Simulation summary

Compound & Functional & Shortest film–substrate distance [angstrom] & Interfacial dipole shift [eV] \\
\hline
TaB(010) on AgGaSe$_{2}$(110) & r2SCAN+rVV10 & 2.50 & -0.52 \\
ZrTe$_{3}$(001) on CuFeO$_{2}$(01-12) & r2SCAN+rVV10 & 3.09 & -0.14 \\
Ni$_{3}$S$_{2}$(10-11) on SrBi$_{2}$Ta$_{2}$O$_{9}$(100) & r2SCAN+rVV10 & 1.97 & 2.31 \\
NiSi$_{2}$(111) on SrZnO$_{2}$(001) & r2SCAN+rVV10 & 1.75 & 2.22 \\